Simulation summary

At the DFT-r2SCAN level, Au2C2NV4 (P-3m1, trigonal) shows a bulk modulus of 214 GPa. According to DFT-r2SCAN, Hf2Zr6C7 (Fm-3m) has a bulk modulus of 213 GPa. According to r2SCAN+rVV10, S16W9 (Cmcm, orthorhombic) has a bulk modulus of 59 GPa. At the r2SCAN+rVV10 level, BSe (boron monoselenide) (C2/m, monoclinic) shows a bulk modulus of 46 GPa. According to DFT-r2SCAN, Fe4GaPt3 (I4/mmm, tetragonal) has a bulk modulus of 202 GPa. At the DFT-r2SCAN level, Ge2Mo4Sc2Si2Y (Immm, orthorhombic) shows a bulk modulus of 138 GPa. At the DFT-PBEsol level, AsPRuSi (Pmc21, orthorhombic) shows a bulk modulus of 153 GPa. At the DFT-r2SCAN level, Ni6Sn6V5 (Cm, monoclinic) shows a bulk modulus of 115 GPa. According to DFT-r2SCAN, B2C5V2W4 (P-6m2, hexagonal) has a bulk modulus of 362 GPa. At the DFT-r2SCAN level, Nb3Cd (P4/nmm) shows a bulk modulus of 129 GPa. At the r2SCAN+rVV10 level, Bi2Mg15Te12 (R-3, rhombohedral) shows a bulk modulus of 25 GPa. According to r2SCAN+U, Fe3CrO6 (I-4m2) has a bulk modulus of 163 GPa. According to DFT-r2SCAN, GaOs4Sc5 (Cmmm, orthorhombic) has a bulk modulus of 155 GPa. At the DFT-r2SCAN level, Cu4LiMg3Sb4 (P-43m, cubic) shows a bulk modulus of 73 GPa. According to DFT-r2SCAN, Fe3Si (triiron silicide) (P63/mmc, hexagonal) has a bulk modulus of 168 GPa. According to r2SCAN+rVV10, AlIn7P8 (F-43m, cubic) has a bulk modulus of 73 GPa.